Calculated properties

With r²SCAN+rVV10, we obtain for CdZn$_{6}$S$_{7}$ [No. 160] a computed VBM–CBM gap of 2.12 eV.